## CsLuS$_{2}$ (P6$_{3}$/mmc)
HSE06@PBE results
computed smallest valence-to-conduction band gap at the same k-point: 3.899 eV

## 1T-HfSe2 (P-3m1), sheet, 4 layers
rev-vdW-DF2 results
EA: 5.21 eV

## scandia (Sc$_{2}$O$_{3}$) (P$\bar{3}$m1), (0001) surface plane, 16.7-Å-thick slab
PBEsol results
surface energy per unit area: 0.61 J m-2

## HfWN$_{2}$ (11$\bar{2}$0) surface (P$\bar{6}$m2), 4.4-Å-thick slab
PBE results
vacuum work function: 4.00 eV

## Bi$_{3}$SbTe$_{6}$, neutral Te monovacancy (site 5 of 6) in a sheet, 20-site supercell, all Δμ = 0 relative to the elemental phases
rSCAN results
remark: doubtful: it includes the strain energy of another functional's geometry
formation enthalpy: 1.54 eV

## PbSnO$_{2}$ (11$\bar{2}$0) surface (R3m), 5.7-Å-thick slab
PBE results
E$_{vac}$ − E$_{VBM}$: 4.32 eV

## tantalum disilicide (TaSi$_{2}$), (0001)-cut slab, about 9 Å thick, with zirconium in place of the outermost tantalum
PBE results
vacuum work function: 3.51 eV

## TaW$_{3}$S$_{8}$ (Pmm2)
r2SCAN+D3(BJ) results
a: 3.210 angstrom
unit cell dimension b: 12.27 angstrom
c-axis lattice parameter: 5.565 angstrom